Calculated properties

NaTi<sub>2</sub>O<sub>2</sub>(AsO<sub>4</sub>) (space group C2/c, No. 15) by DFT-r2SCAN => minimum titanium–oxygen bond distance d<sub>min</sub> 1.76 Å, minimum arsenic–oxygen bond distance d<sub>min</sub> 1.79 Å, minimum sodium–oxygen bond distance d<sub>min</sub> 2.31 Å